orthorhombic YRuSn2 (No. 63) was studied in r2SCAN, where its unscreened plasma energy of free electrons equals 3.46 eV, its least unscreened plasma energy over polarisations equals 2.46 eV, its lowest plasmon equals 15.72 eV, its sunlight absorbed by an opaque piece equals 49 %, its daylight through a 10 nm film equals 24 % and its width of hyperbolic range equals 0.00 eV.

Within r2SCAN, orthorhombic Ca3FeN3 (No. 63) is found to have a net magnetic moment of 0.00 μB/atom.

orthorhombic Ca3Ni6P5 (No. 59) was studied in r2SCAN, where its states at the Fermi level per eV per atom of its element (Ca 3d) equals 0.32, its states at the Fermi level per eV per atom of its element (Ni 3d) equals 0.76 and its states at the Fermi level per eV per atom of its element (P 3p) equals 0.48.

hexagonal LaFe3Al2 (No. 191) was studied in r2SCAN, where its reflectance (450 nm) equals 52 %, its reflectance (550 nm) equals 60 %, its reflectance (633 nm) equals 56 % and its reflectance (650 nm) equals 56 %.

Within r2SCAN, Ba3In2Ga2 (C2/m) is found to have a reflectance (450 nm) of 47 %, a reflectance (550 nm) of 44 %, a reflectance (633 nm) of 48 % and a reflectance (650 nm) of 49 %.

Within r2SCAN, tetragonal HfNbIn2 (No. 123) is found to have a unscreened plasma energy of free electrons of 4.68 eV, a least unscreened plasma energy over polarisations of 4.26 eV, a lowest plasmon of 14.47 eV, a sunlight absorbed by an opaque piece of 45 %, a daylight through a 10 nm film of 30 % and a width of hyperbolic range of 0.00 eV.

MgAgAs-type YAuPb was studied in r2SCAN, where its sunlight absorbed by an opaque piece equals 47 %, its daylight through a 10 nm film equals 16 % and its mean interband ε2 from 800 to 2500 nm equals 14.

orthorhombic Sr2ScGaS5 (No. 36) was studied in r2SCAN, where its electron density of states mass equals 0.83 m_e, its effective density of conduction states at 300 K equals 1.9e+19 per cm³, its distance to the next conduction band equals 0.08 eV, its hole mass equals 1.7 m_e, its hole density of states mass equals 2.1 m_e and its effective density of valence states at 300 K equals 7.5e+19 per cm³.

Within r2SCAN, β-Sn2P2O7 (P-1) is found to have a formation energy of -2.04 eV/atom.

Y2NiGe (P21/m) was studied in r2SCAN, where its bulk modulus equals 84 GPa.

tetragonal Ba2RhGa7 (No. 115) was studied in r2SCAN, where its electrons per atom (filled shells, Ba 5p) equals 5.9, its band centre from the Fermi level (filled shells, Ba 5p) equals -13.53 eV, its electrons per atom (filled shells, Rh 4d) equals 8.6, its band centre from the Fermi level (filled shells, Rh 4d) equals -1.98 eV, its electrons per atom (filled shells, Ga 4s) equals 1.1 and its band centre from the Fermi level (filled shells, Ga 4s) equals -6.45 eV.

Fe2Pd3Ag (P4/mmm) was studied in r2SCAN, where its reflectance (450 nm) equals 56 %, its reflectance (550 nm) equals 60 %, its reflectance (633 nm) equals 62 % and its reflectance (650 nm) equals 62 %.

Within r2SCAN, orthorhombic K2UW2O10 (No. 62) is found to have a formation energy of -2.65 eV/atom.

rhombohedral Hf8Zr3 (No. 166) was studied in r2SCAN, where its interband ε2 (3 eV) equals 13 and its interband ε2 (5 eV) equals 9.6.

cubic Gd3ZrO (No. 221) was studied in r2SCAN, where its plasma frequency equals 2.12 eV, its rms Fermi velocity equals 2.20 ×10⁵ m/s and its resistivity times mean free path equals 26.2 ×10⁻¹⁶ Ω m².

Nb2ZnIn (P4/mmm) was studied in r2SCAN, where its plasma frequency equals 5.12 eV, its rms Fermi velocity equals 6.99 ×10⁵ m/s, its resistivity times mean free path equals 14.0 ×10⁻¹⁶ Ω m², its lowest plasma frequency equals 3.80 eV, its highest plasma frequency equals 5.66 eV and its resistivity times mean free path along best axis equals 12.0 ×10⁻¹⁶ Ω m².